H loss from Si<sub>2</sub>H<sub>6</sub>* to give SiH<sub>3</sub>SiH<sub>2</sub>* and H* on the Si-terminated (110) facet of Mo<sub>3</sub>Si already carrying 17.0 O adatoms per nm², A = 1.35 nm² by r2SCAN+rVV10//rev-vdW-DF2 (remark: the same calculation in rev-vdW-DF2 missed its lab check on clean surfaces' barriers; the layer has a lower arrangement that the search missed; the barrier may be too high, as the path starts above the reactants' lowest state; the surface itself rearranges; counts from the reactant's rearranged layer; the top may be too high, as its layer is in a higher form than the reactant's; the search may have missed a lower arrangement of the layer; may include a further rebuilding of the surface; it binds differently on the clean surface) => energy of the transition state less that on the clean surface, both relative to the gas 5.46 eV